Simulation summary

Formula	Space group	Case	Theory	Remark	Result	experimental value
half-Heusler TiPdGe	-	-	DFT (LDA)	-	hole eff. mass (directional harmonic avg.) 0.836 m0; Voigt–Reuss–Hill shear modulus 57.96 GPa; Hill-averaged Young's modulus 155.3 GPa; C11 208.3 GPa; C12 138.1 GPa	-
β-SiC	-	under biaxial strain of -3.6% in the (001) plane	DFT (PBEsol)	-	hole eff. mass (directional harmonic avg.) 0.528 m0; Voigt–Reuss–Hill shear modulus 191.5 GPa; Hill-averaged Young's modulus 463.4 GPa; strain energy 39.38 meV/atom; average of the two in-plane principal stresses (tension taken as positive) -17.60 GPa	unstrained SiC (3C, F-43m): hole mass = 0.45 m_e; unstrained SiC (beta, F-43m): Young's modulus = 410 GPa (ceramic, sintered); unstrained SiC (β, F-43m): shear modulus = 186 GPa
Na3As-type Na3Sb	-	+2% (0001) biaxial strain, out-of-plane dimension fixed	DFT (LDA)	-	hole eff. mass (directional harmonic avg.) 0.175 m0; strain energy 4.164 meV/atom; average of the two in-plane principal stresses (tension taken as positive) 1.208 GPa	-
AlBN2	P-4m2	+4.5% shear strain between [001] and [100]	DFT (LDA)	-	hole eff. mass (directional harmonic avg.) 1.263 m0	-
B1 LiBr	-	-	DFT (PBEsol)	-	hole eff. mass (directional harmonic avg.) 1.007 m0; Voigt–Reuss–Hill shear modulus 19.06 GPa; Hill-averaged Young's modulus 46.87 GPa; C11 52.78 GPa; C12 17.00 GPa; C44 19.88 GPa	shear modulus = 15.06 GPa (rock salt, 295 K, Hill average of single-crystal elastic constants, ultrasonic pulse), Young's modulus = 37.67 GPa (NaCl structure, polycrystal, 298 K, Voigt-Reuss-Hill average of single-crystal constants, from single-crystal elastic constants), C11 = 39.2 GPa (300 K), C12 = 18.8 GPa (rock salt, single crystal), C44 = 19.1 GPa (rock salt, single crystal)
rocksalt SrS	-	uniaxial strain ε = +1% along [001]	LAK	-	hole eff. mass (directional harmonic avg.) 0.608 m0; strain energy 0.813 meV/atom; σ_uniaxial (tensile > 0) 1.099 GPa	-
MgBeSe2	P3m1	-	DFT (PBEsol)	-	hole eff. mass (directional harmonic avg.) 0.529 m0; Voigt–Reuss–Hill shear modulus 23.09 GPa; Hill-averaged Young's modulus 61.19 GPa; C11 88.41 GPa; C12 39.37 GPa	-
Sc2GaN3	I4/mmm	-	LDA (VWN)	-	hole eff. mass (directional harmonic avg.) 0.343 m0	-
zincblende BP	F-43m	-	r2SCAN+SOC	-	hole eff. mass (directional harmonic avg.) 0.267 m0	-
AlSb	-	[001]–[110] shear strain: +5.4%	mBJ	-	hole eff. mass (directional harmonic avg.) 0.236 m0	unstrained AlSb (F-43m): hole mass = 0.4 m_e (mean value)
CaZn2P2	P-3m1	uniaxial strain ε = -3% along [0001]	DFT (PBEsol)	-	hole eff. mass (directional harmonic avg.) 0.236 m0; strain energy 6.409 meV/atom; σ_uniaxial (tensile > 0) -3.591 GPa	-
MgZnO2	P-6m2	under biaxial strain of -3% in the (0001) plane	optB88-vdW	-	hole eff. mass (directional harmonic avg.) 1.030 m0; strain energy 19.69 meV/atom; average of the two in-plane principal stresses (tension taken as positive) -9.377 GPa	-
Li2PdO2	Immm	uniaxial strain ε = -2.25% along [010]	LAK	doubtful	hole eff. mass (directional harmonic avg.) 1.548 m0	-
cubic BAs	F-43m	at 3 GPa	DFT (LDA)	-	hole eff. mass (directional harmonic avg.) 0.240 m0	-
SrGaSiH	P3m1	-	DFT (PBEsol)	doubtful: the gap is so narrow that the bands may be inverted	hole eff. mass (directional harmonic avg.) 0.518 m0	-
zinc-blende GaP	F-43m	on the lattice of AlP	PW91	-	hole eff. mass (directional harmonic avg.) 0.204 m0	unstrained GaP (sphalerite, F-43m): hole mass = 0.67 m_e